With DD-PBE0 on HSE06 geometries, we obtain for C_i in sapphire (Al2O3) (charge +3, spin 1/2, about C1 symmetry, nucleus: Al with 6 O at 1.75 to 2.17 Å, 2.43 Å from the atom with the most spin) (remark: a lower, rearranged state exists; the isotropic part lacks core polarization) an isotropic hyperfine parameter a for ²⁷Al of 15.2 MHz and a ²⁷Al anisotropic hyperfine constant b (A∥ = a + 2b) of 1.36 MHz.